DFT results

DFT-r2SCAN gives Ti2Ir3Zn in P4/mmm, no. 123 a product of resistivity and electron mean free path along the least favourable axis of 14.4 ×10⁻¹⁶ Ω m².
r2SCAN+rVV10 gives LaFeP in P4/nmm, no. 129 a compression modulus of 44 GPa.
r2SCAN+rVV10 gives CoSc6I10 in P-1, no. 2 an average volume per atom of 32.0 Å³/atom.
DFT-r2SCAN gives CeCoSb2 in P4/nmm a mean net atomic charge of Ce from Bader analysis of 1.47 e, a mean net atomic charge of Co from Bader analysis of -0.25 e and a mean net atomic charge of Sb from Bader analysis of -0.61 e.
r2SCAN shifted to the HSE06 gap gives Eu3V2O8 in C2, no. 5 a refractive index extrapolated to infinite wavelength of 2.76, a high-frequency dielectric constant ε_∞ of 7.62, a real refractive index (589 nm) of 1.13, a long-wavelength Δn of 0.155, a birefringence at a wavelength of 589 nm of 0.156 and a photon energy at which the direct absorption coefficient reaches 1 μm⁻¹ of 1.39 eV.
r2SCAN+U gives NiRhO4 in I4_1md, no. 109 a logarithmic derivative of the magnetic moment with respect to volume of 2.42 and a modulus of hydrostatic compression of 202 GPa.
DFT-r2SCAN gives BaAl3 in P6_3/mmc, no. 194 a number of electrons in occupied 5p states per Ba atom of 5.9, a barycentre of the filled part of the Ba 5p band referenced to the Fermi energy of -13.41 eV, a number of electrons in occupied 3p states per Al atom of 2.3 and a barycentre of the filled part of the Al 3p band referenced to the Fermi energy of -2.55 eV.
r2SCAN+rVV10 gives CsK2OI in P4/mmm, no. 123 a m_e* in the ab plane of 0.45 m_0 and an effective mass of electrons along the crystallographic c axis of 0.29 m_0.
DFT-r2SCAN gives La3Zn2Al7 in R-3m, no. 166 a stiffness coefficient c11 of 147 GPa, a stiffness coefficient c12 of 36.1 GPa, a stiffness coefficient c13 of 43.3 GPa, a stiffness coefficient c33 of 148 GPa, a stiffness coefficient c44 of 63.0 GPa and a stiffness coefficient c14 of -7.0 GPa.
DFT-r2SCAN predicts that BaPr2Sc2O7 in P4_2/mnm, no. 136 has an average volume per atom of 14.4 Å³/atom.
DFT-r2SCAN predicts that La2IrPt in P-3m1, no. 164 has an intraband plasma frequency of 4.53 eV, an rms Fermi velocity ⟨v_F²⟩^(1/2) of 5.89 ×10⁵ m/s, a resistivity–mean free path product (ρλ) of 14.9 ×10⁻¹⁶ Ω m², a minimum plasma frequency of 3.75 eV, a maximum plasma frequency of 5.79 eV and a ρλ product along the best axis of 9.52 ×10⁻¹⁶ Ω m².
r2SCAN+rVV10 gives CsNBr in P-3m1, no. 164 a hole effective mass in the ab plane of 9.8 m_0 and a hole effective mass along c of 1.3 m_0.